a free-standing (011) film of 6 cation layers cut from polar orthorhombic (Pca21) ZrO2, polar axis c, with 3 H2O taken up on each face and 1 × (H⁺ taken off on the positive face and H⁺ added on the negative face) per 38 Å² cell
functional: LDA on r2SCAN+rVV10 geometries
remark: not checked against measurements; rough, as the bare film leaves this phase
total adsorption energy E_ads of H₂O per cell, referenced to the clean film (negative = exothermic): -8.616 eV

monoclinic hafnium dioxide, H-H pair (Hᵢ–Hᵢ), net magnetization 1 μB (q = -1), 0 μB (q = -2), metastable geometry for q = -2
functional: HISS
remark: one charge is never the lowest (negative U); the pair isn't bound at some charges; one vibration describes it poorly; such barriers missed their lab check, and real ones can be far lower
classical electron-capture energy barrier from the crossing of the configuration-coordinate curves, initial charge -1: 0.05 eV
Marcus barrier for conduction-band electron capture by the -1 charge state: 0.02 eV

elemental silicon-I, B-O pair (B_Si–Oᵢ), charge -1, C1 but nearly Cs symmetry, local vibrational mode: the 3rd highest of 5
functional: PBEsol at r2SCAN's lattice
harmonic vibrational frequency (64-site supercell, single k-point): 645 1/cm

loss of a C atom from CCC* to the Si-terminated CoSi₂(111) surface, leaving C2* + C*
functional: RPBE//rev-vdW-DF2
remark: not checked against measurements; the surface itself rearranges
reaction energy at infinite separation of the adsorbed species: 0.58 eV

a-BN (sp²), one Ar atom, at the bottleneck of one simulation cell, centered 2.09 Å from the nearest atom of the unperturbed glass, shortest guest–host contact Ar···B 2.32 Å
functional: transition-state theory on r2SCAN+rVV10
remark: not checked against measurements; the glass is a bond-switching model; bonds of the glass change; counted from a lower form of the glass; one of the path's saddles is unconfirmed, so the barrier may be too low; uncertain by an order of magnitude or more; a real film may be far more permeable
common logarithm of that cell's permeation coefficient in mol/(m s Pa) for a dilute gas at 25 °C: -88.2
common logarithm of that cell's permeation coefficient in mol/(m s Pa) for a dilute gas at 200 °C: -60.9
common logarithm of that cell's permeation coefficient in mol/(m s Pa) for a dilute gas at 400 °C: -47.1

amorphous In-Zn oxide (In:Zn = 1:5), Zn atom (neighbours O at 1.89, 1.98 and 2.20 Å; H at 1.58 Å; nearest metal Zn at 2.56 Å; 1.58 Å from the defect) at an O vacancy holding two H (charge 0; as two H on metals; the missing O was bonded to 1 In and 3 Zn; nearest metals Zn at 2.0 Å, Zn at 2.1 Å, In at 2.4 Å, Zn at 2.6 Å and Zn at 2.6 Å)
functional: r2SCAN
remark: not checked against measurements; a learned potential made the glass; with the core hole its sign may differ
initial-state chemical shift of the Zn 1s binding energy from its mean in the defect-free film: 0.71 eV
initial-state Zn 1s core-level shift (CLS) from the same atom's binding energy in the pristine structure: 0.17 eV

the gas-phase dissociation GaH(NEtMe) → Ga(NEtMe) + H
functional: CCSD(T)//ωB97X-D3(BJ)
remark: not checked against measurements
dissociation energy at 0 K: 1.29 eV

α-cristobalite SiO2(101) with 4.9 single silanols per nm², band of the O-H stretch of hydrogen-bonded OH bonded to Si (the highest in wavenumber of 3 such; one mode per cell) at the reacting site after the step O-H* + Si(nPr)(OMe)3 → O-Si(nPr)(OMe)2* + MeOH, 1.6 nm² cell
functional: r2SCAN+rVV10
remark: such values missed their lab check in r2SCAN+rVV10; the product may have lower forms
harmonic normal-mode frequency: 3632 1/cm
harmonic band position after H → D exchange: 2646 1/cm

Ru(0001) + 15.9 Br/nm² (adsorbed on the bare surface), removal of one surface atom as RuBr3(g), in-plane supercell area: 0.76 nm2
functional: r2SCAN+rVV10
remark: not checked against measurements; a rebuilt layer, which a real surface needn't reach; an upper bound
ΔE_removal at the most favorable site found, with any ligands drawn from the surface: 2.27 eV

C₂H₄ adsorbed on the Co/Si termination of CoSi(100)
functional: RPBE//rev-vdW-DF2
remark: the same calculation in rev-vdW-DF2 missed its lab check
E_ads (negative if bound): -0.69 eV
ΔE_form (ref. CH₄(g) and H₂(g)): 1.73 eV

a-InGaZnO (In:Ga:Zn = 5:1:3), In atom (bonded to 5 O at 2.11 to 2.17 Å), sample 1, generated by quenching, no defect introduced
functional: HSE06 on r2SCAN geometries
remark: such values missed their lab check, which had only other elements; a learned potential made the glass
¹¹⁵In C_Q: 144 MHz

near-interface Si dangling bond (back bonds: 2 Si, 1 O) in a HfO₂/SiO₂/Si(001) stack, 0.5 Å into the Si from interface 4, the lower (001) face of Si against SiO2, total charge 0, reaction: Si-H + NH3 → Si-NH2 + H2
functional: HSE06 + transition-state theory with a kT/h prefactor
remark: one path at one site in one model; the molecule starts bonded to another atom; not checked against measurements
base-10 logarithm of the zero-point-corrected forward rate in s⁻¹ at 125 °C: -18.4
base-10 logarithm of the zero-point-corrected forward rate in s⁻¹ at 400 °C: -5.4